CdCuOS in P4/nmm; HSE06 (remark: doubtful: it relaxed to a cell whose proportions differ from the given one's by over 8%; without LO-TO splitting); highest-frequency Γ mode without LO–TO splitting 618 cm⁻¹